Simulation summary

| compound | symmetry | system | theory | remark | result |
|---|---|---|---|---|---|
| slab of Ge(111) whose top-layer atoms are each capped with one H | - | etch step (*Ge)2Ge(OH)2 + H2O(g) → (*Ge)Ge(OH)3 + *GeH (H2O breaking the Ge-Ge back bond; once the site has reacted with 1 H2O), 1.25 nm² slab model | RPBE//r²SCAN+rVV10 | r2SCAN+rVV10 missed its lab check on barriers | ΔE‡ relative to the adsorbed reactants 1.72 eV; transition-state energy relative to the separated reactants 1.48 eV; reverse barrier height 0.85 eV |
| β-Si3N4 | P63/m | Pd on Si's site, charge 0, spin 1, about C1 symmetry, nucleus: Pd with 4 N at 1.88 to 2.05 Å, part of the defect and with the most spin | PBEsol on HSE06 geometries | transition-metal guests' couplings missed their lab check; the ground state is unsure; the orbital term is left out, and may be large | b(¹⁰⁵Pd) [A∥ = a + 2b] 13.0 MHz |
| ZnTe:I (F-43m, [I] = 1.1×10²¹ cm⁻³, 6.25% of the Te sublattice) | - | neutral dopants in a periodic supercell, lattice constants fixed at the undoped r2SCAN+rVV10 values, without SOC | TASK on r²SCAN geometries | not checked against measurements | L-valley offset from the conduction band edge in the undoped material 0.263 eV; shift of the L-point conduction band valley relative to EC after doping 0.021 eV |
| m-zirconia | - | substitutional arsenic on the oxygen site (As_{O}), O site with 4 Zr ligands, mean bond length 2.21 Å, net spin moment 0 μB when the charge is +5 and 1 μB when it is +4, metastable geometry at charge +5 | r²SCAN | it has rearranged away from the named sites; one charge is never the lowest (negative U); an unsure charge correction | configuration-coordinate difference ΔQ between the q = +5 and q = +4 equilibrium geometries 6.97 amu^½ Å; ΔR_max between charge states +5 and +4 0.57 Å |
| oxidation of the Ge–Si bond in GeH(OH)2-SiH3 (a cluster model of SiGe) by aqueous H2O2 in the presence of NH3 | - | 3 more explicit waters, c(etchant) = 1 mol/L, etchant preassembled, oxidation in multiple steps | ωB97M-V/C-PCM//B3LYP-D4 | this method missed its lab check; ωB97M-V's barriers for Ge and SiGe are far above those from measured etch rates | Gibbs free energy of activation ΔG‡ at 25 °C for the greatest climb from the reactants or any previously reached minimum 50.3 kJ/mol; base-10 logarithm of the per-bond Eyring rate in s⁻¹ at 25 °C and a pre-associated etchant concentration of 1 mol L⁻¹ 4.0 |
| amorphous phase of In-Ga-Zn-O with 2:3:1 cation stoichiometry | - | In atom (neighbours O at 2.05, 2.10, 2.14, 2.40 and 2.49 Å; nearest metal Ga at 3.15 Å; 2.13 Å from the defect) at an O vacancy holding one H (charge 0; as H on metal; the missing O was bonded to 2 In and 2 Ga; nearest metals Ga at 2.0 Å, In at 2.1 Å, Ga at 2.2 Å, In at 2.2 Å and Zn at 3.4 Å) | r²SCAN | not checked against measurements; a learned potential made the glass; it may ionize in a larger cell; this method's Ga and In couplings were 30 to 70% too small in two measured radicals; the isotropic part lacks core polarization; this form is never the stable one in HSE06 | isotropic hyperfine parameter a for In-115 755 MHz; smallest-magnitude principal value of the ¹¹⁵In hyperfine tensor 742 MHz; ¹¹⁵In A-tensor principal value (middle by absolute value) 744 MHz; largest-magnitude principal value of the ¹¹⁵In hyperfine tensor 778 MHz |
| aluminum arsenide | - | substitutional tantalum on the aluminum site (Ta_{Al}), neutral defect with 2 unpaired electrons | r²SCAN + T-matrix | not checked against measurements; leaves out scattering by the defect's spin or reorientation | minimum resonant phonon-scattering frequency, sharp or broad, from the phase shifts δ(ω) 1.9 THz |
| zinc selenide | - | substitutional silicon on the selenium site (Si_{Se}), neutral defect with 2 unpaired electrons | r²SCAN + T-matrix and Boltzmann transport | this method missed its lab check; leaves out scattering by the defect's spin or reorientation; rough, as its electronic state depends on the k-points | κph (T = 300 K, n_def = 1 × 10¹⁷ cm⁻³) 18.1 W/mK; kL (300 K, defect conc. 1e18 cm⁻³) 17.6 W/mK; lattice thermal conductivity κl (300 K, 1e19 defects/cm³) 15.0 W/mK; 300 K lattice thermal conductivity at a defect density of 1E20 cm-3 9.09 W/mK; 300 K lattice thermal conductivity at a defect density of 1E21 cm-3 3.35 W/mK |
| Ga7AlAs8 | F-43m | Pt on Ga's site, an ordered alloy, on the 4a site with 4 As neighbours at a mean 2.46 Å | r²SCAN with HSE06 band edges | a charge may not be stable; a further charge may be stable | lowest value of q among the stable charge states -2 e |
| scission of surface-bound CHCHCCHCH into surface-bound CHCHCCH and CH on Ir(100) | - | - | rev-vdW-DF2 | - | dTS(C–C) of the breaking bond 2.12 Å; magnitude of the TS imaginary frequency with the slab atoms held fixed 323 1/cm; transition-state net Bader charge of the adsorbate -0.76 e; ZPVE correction to the forward barrier height -0.09 eV |
| o-hafnium oxide | Pca21 | hydrogen in an interstitial position complexed with substitutional titanium on the hafnium site (H_{i}–Ti_{Hf}), charge +2, spin 1/2, about C1 symmetry, nucleus: O with 3 Hf at 2.01 to 2.20 Å, 4.97 Å from the atom with the most spin | HSE | the electron may be partly the host's own | oxygen-17 hyperfine interaction tensor eigenvalue closest to zero -0.15 MHz; principal component of A(¹⁷O) with the second-largest magnitude -0.20 MHz; ¹⁷O A-tensor eigenvalue of largest magnitude -10.1 MHz; core-polarization contribution to the ¹⁷O isotropic hyperfine coupling constant 2.66 MHz |
| amorphous phase of In-Ga-Zn-O with 2:1:2 cation stoichiometry | - | In atom (bonded to 4 O; to 5 O without the defect; 2.44 Å from the defect) at an O vacancy (charge +2; the missing O was bonded to 2 In, 1 Ga and 1 Zn; nearest metals Ga at 2.1 Å, Zn at 2.4 Å, In at 2.4 Å, In at 2.7 Å and Ga at 3.0 Å) | r²SCAN | not checked against measurements; a learned potential made the glass; includes a lasting rearrangement of the glass; without the cell's charged background, about 0.2 eV higher per unit of positive charge; with the core hole its sign may differ | initial-state chemical shift of the In 1s binding energy from its mean in the defect-free film 0.34 eV; defect-induced initial-state shift in the In 1s binding energy of the same atom 0.25 eV |